{"formula": "gaseous GeBr4", "case": "name: germanium tetrabromide", "xc": "G0W0@ωB97X-D3(BJ)//ωB97X-D3(BJ)", "remark": "not checked against measurements", "EB of occupied level 6 (numbered from the HOMO, degenerate levels grouped) [eV]": 24.6, "EB of occupied level 7 (numbered from the HOMO, degenerate levels grouped) [eV]": 25.7}
{"formula": "IrAl3", "sg": "P6_3/mmc, #194", "case": "isolated [2-1-10] wire in vacuum, 1.35 nm in diameter,, Al30Ir10 per period, 40 atoms in total", "xc": "DFT-r2SCAN", "DOS at EF [states/(eV atom)]": 0.317}
{"formula": "Si3Ge (P-4m2) with Tl on 4.17% of the Si sites (1.5×10²¹ cm⁻³)", "case": "ordered alloy, periodic array of neutral dopants, site beside 2 Si and 2 Ge, at the undoped r2SCAN lattice, site symmetry mm2", "xc": "DFT-r2SCAN", "remark": "the same calculation in HSE06 missed its lab check; another form is close in energy, and other methods may prefer it", "relative change in the optical effective mass due to spin-orbit coupling for the undoped host at the same hole density in the rigid-band approximation [%]": 2}
{"formula": "intermediate in the aqueous cleavage of the Si-O bond of Si(C6H5)(OH)2-OSiH3 (a cluster model of a low-k film or a silane's monolayer) by F⁻", "case": "3 further explicit waters, etchant at 1 mol/L, associative path; at this point: adduct", "xc": "B3LYP-D4/C-PCM", "distance between the central Si and the leaving O [Å]": 1.768, "silicon–fluorine distance in the new bond [Å]": 1.782, "angle between the newly bound group and the leaving group at the reaction center [degrees]": 176}
{"formula": "rutile GeO2", "sg": "P42/mnm", "case": "As on Ge's site next to N on O's site, charge +1, spin 1/2, about Cs symmetry, nucleus: O with 3 Ge at 1.87 to 1.91 Å, 2.69 Å from the atom with the most spin, mean of 2 alike", "xc": "PBEsol on HSE06 geometries", "¹⁷O A_iso [MHz]": -3.58, "anisotropic ¹⁷O hyperfine coupling constant b (A∥ = a + 2b) [MHz]": -4.84, "¹⁷O NQCC [MHz]": 7.49, "Voronoi spin population of the atom [electrons]": 0.027}
{"formula": "gas-phase HCl activation by Ru(CH2CHCH2)2 through oxidative addition to yield RuH(CH2CHCH2)2Cl", "xc": "PBE0-D3(BJ)//ωB97X-D3(BJ)", "remark": "the same calculation in ωB97M-V missed its lab check on transition metals' reaction enthalpies; a species has a lower, rearranged form", "298 K reaction enthalpy [kJ/mol]": -130.9}
{"formula": "uncoated MgO(100) substrate", "case": "ordered monolayer of the thiol C6H6S (R-SH → RS* + H*, R = phenyl, H* on a surface anion), coverage 3.79 molecules nm⁻², 2 per surface cell", "xc": "BEEF-vdW on rev-vdW-DF2 geometries", "remark": "not checked against measurements; protons moved, so the layer isn't quite the equation's product", "SAM formation energy per molecule vs the unfunctionalized surface and gas-phase precursor (negative if exothermic) [eV]": -0.57}
{"formula": "Hf", "sg": "P6_3/mmc, #194", "case": "Rh diffusion via vacancies, occupying the Hf lattice site, associated with a missing Hf atom", "xc": "DFT-r2SCAN", "μ(Rh) at the transition state [μ_B]": 0, "saddle-point relaxation volume [Å³]": -14.3, "shortest Rh-Hf interatomic distance at the saddle point [Å]": 2.50}